Computed values

Within PBEsol, Be substituting for Pt in L12 Pt3Sn (Pm-3m) (8.33% Be) is found to have a density of states within about 0.4 eV of the Fermi level of 0.358 states/eV per atom. Within N12, W incorporated on the Nb sublattice (W(Nb)) (site 1 of 5) in Nb14ZnSn (P4/mmm, No. 123) (1 in every 28 substituted) is found to have a density of states within about 0.4 eV of the Fermi level of 1.077 states/eV per atom. Co7Ga3 (C2/m) was studied in optB86b-vdW, where its density of states within about 0.2 eV of the Fermi level equals 1.014 states/eV per atom, its spin polarisation near the Fermi level equals -48.97 % and its largest spin moment on one atom equals 1.588 μB. Within PBEsol, the (100) surface of HfTi2N2 (Immm) (4.6 Å film) is found to have a calculated band gap of 0.00 eV.